DFT results

At the DFT-PBEsol level, Ti5Ta (Cmmm, no. 65) shows a volume of 16.7 Å³/atom.
At the DFT-PBEsol level, Mg3VRh4 (P4/mmm, no. 123) shows a phonon-limited resistivity at 300 K of 9.9 μΩ cm.
At the vdW-DF3-opt2 level, B2Al2NP3 (C2) (remark: doubtful: the gap is so narrow that the bands may be inverted) shows a mean electron effective mass of 0.27 m_e.
At the DFT-r2SCAN level, Zr3Pd4Sb4 (I-42m) shows a formation energy of -0.84 eV/atom.